DFT results

| Compound | Symmetry | Method | Result |
|---|---|---|---|
| K2Ni5P5 | I4/m, #87 | r2SCAN+rVV10 | formation energy -0.5 eV atom⁻¹ |
| Zn3H2Cl4 | Fdd2, #43 | DFT-r2SCAN | net magnetic moment μ 0.0 Bohr magnetons per atom |
| Ti3B5C | P-62m | DFT-PBE | density ρ 4.62 g/cm³; decomposition energy (negative if stable) 93 meV per atom; crystal binding energy relative to isolated atoms 6.99 eV atom⁻¹; Fermi-level density of states 0.27 per eV per atom |
| Ca2CrRuO6 | P21/m | DFT-r2SCAN | calculated band-gap energy 0.4 eV |